1. gaseous TeBr(NH2)⁻, doublet, anion of: amidobromotellurium: ωB97X-D3(BJ) r(Te-Br) 3.086 Å, r(Te-N) 2.039 Å, Br–Te–N interatomic angle 81 °
2. SiO2 on Si(001), Si dangling bond (backed by three Si, a centre of the Pb family) near the interface, 1.0 Å into the Si from interface 1: r2SCAN (remark: one site in one model; shallow levels aren't counted) stable defect charge at E_F − E_V = 0, with E_V that of Si 0.00 e, equilibrium defect charge for the Fermi level at E_C of Si -1 e
3. polar orthorhombic (Pca21) ZrO2 with Y on 3.12% of the cation sites and F on 1.56% of the anion sites, stress-free, one quasi-random Zr31YO63F cell, single domain, axis 1 the long one and 3 along the polarization as counted from fluorite: HSE06 (remark: not checked against measurements) stiffness coefficient C44 88 GPa, stiffness coefficient C55 81 GPa, stiffness coefficient C66 119 GPa
4. β-Si3N4(0001) with 6.0 NH2/nm² and 6.0 NH/nm², band of the umbrella of CH3 bonded to Si (one mode per cell) at the reacting site after the step N-H* + SiMe2(NMe2)2 → N-SiMe(NMe2)2* + CH4, 1.5 nm² cell: PBEsol (remark: such values missed their lab check in r2SCAN+rVV10; the product may have lower forms) vibrational frequency in the harmonic approximation 1207 cm⁻¹
5. reaction Co(EtCp)* → Co(cyclo[C(CHCH3)CHCHCHCH])* + H* on Co(0001): harmonic transition-state theory on r²SCAN+rVV10//rev-vdW-DF2 (remark: the same calculation in rev-vdW-DF2 missed its lab check on barriers; the barrier may be too low, as DFT didn't follow the whole path) 200 °C forward rate constant, log10(k/s⁻¹) 4.0, 300 °C forward rate constant, log10(k/s⁻¹) 5.5, 400 °C forward rate constant, log10(k/s⁻¹) 6.5, log₁₀(k_−1/s⁻¹), reverse step, per site with θ = 1 for each reacting adsorbate, T = 300 °C 5.1
6. hexagonal Ru (elemental ruthenium) (No. 194), unsupported (0001) film with a thickness of 1.07 nm, made, 5 atomic layers, with 7.9 O atoms/nm² adsorbed in an ordered layer on the top face, 300 K, current along [1-100]: PBEsol on rescaled r²SCAN geometries (remark: not checked against measurements) width-normalized ballistic conductance 18.7 G₀/nm, Sharvin conductance per unit area 1.37 ×10¹⁵ S/m², ballistic conductance per unit area relative to bulk 0.963, (σ/τ)/(σ/τ)_bulk at equal constant τ 0.673, G_bal/G_bal,clean along the same crystal direction 0.766
7. TS of HfI4(g) + Si(NH2)(OSiH3)3(g) → Hf(NHSi(OSiH3)3)I3(g) + HI(g), singlet path; second reactant: a molecular model of an amino group on oxide; surface modeled: silicon oxynitride: ωB97X-D3(BJ) (remark: another of the model's groups binds in the highest saddle, which may lie too low) imaginary frequency magnitude 415 cm⁻¹, length of the extra hafnium-oxygen bond connecting the two reaction partners 2.28 Å, Mayer bond order of the additional Hf–O bond between the two reactants 0.35, net charge of the first reactant fragment from Hirshfeld population analysis 0.06 e
8. rhombohedral Ir3Y (No. 166), r2SCAN structure: r²SCAN with spin–orbit coupling + Boltzmann transport with a constant mean free path (remark: the same calculation in r2SCAN missed its lab check) low-field ordinary Hall constant at 295 K for a field applied along the a direction (positive if hole-like) 1.47 ×10⁻¹⁰ m³/C, low-field ordinary Hall coefficient R_H at 295 K for B ∥ c 2.42 ×10⁻¹⁰ m³/C, low-field ordinary Hall constant at 295 K, averaged over field directions (positive if hole-like) 1.79 ×10⁻¹⁰ m³/C
9. aqueous [Al(C2H5O7P2)(H2O)4], octahedral, singlet, ligand bound by 2 phosphoryl O, protonated at alcohol O and phosphoryl O; ligand, in any protonation state: 1-hydroxyethane-1,1-diphosphonate: B3LYP-D4/C-PCM with no outer waters r(O–H) for the most positive H 0.972 Å, ZPE 525.9 kJ/mol, coordination number of Al 6
10. P42/nmc-phase Hf0.5Zr0.5O2 whose cation sites are 6.25% Mg and whose O sites are 3.12% vacant, the vacancies compensating the dopant, clamped to the polar phase's (001) plane at +2% biaxial strain, in its own lowest orientation, one quasi-random Hf15Zr15Mg2O62 cell: r²SCAN+rVV10 (remark: the tetragonal cell is distorted, and is tetragonal only on average) V/N_cation 34.41 Å³, mean biaxial stress (tension positive) 8.1 GPa
11. low-density amorphous structure of InGaZnO4 at 5.24 grams per cubic centimetre, O atom (bonded to 1 In, 1 Ga and 1 Zn; 3.89 Å from the defect) at an O vacancy (charge 0; the missing O was bonded to 2 Ga and 2 Zn; nearest metals Ga at 1.5 Å, Ga at 1.6 Å, Zn at 2.5 Å, Zn at 3.3 Å and Zn at 3.6 Å): r2SCAN (remark: such values missed their lab check; a learned potential made the glass) C_Q(¹⁷O) 4.08 MHz, electric field gradient asymmetry parameter 0.32
12. TiN(001)/monoclinic HfO2(010)/TiN(001) capacitor with excess oxygen (3.7 atoms/nm²), Ti atom (bonded to 1 H at 1.97 Å and 5 N at 2.02 to 2.17 Å; bonded to the added H; 4.1 Å into the electrode from the electrode's outer plane) at interstitial H (2.7 Å into the electrode from the electrode's outer plane) in a stack: r²SCAN ΔSCF (remark: atoms' shifts narrowly missed their lab check; one small model of the interface) E_B(Ti 2p3/2) relative to E_F, calibrated to one measured peak 454.80 eV, Ti 2p XPS peak shift on the binding-energy scale, measured from the mean position inside the defect-free electrode -0.17 eV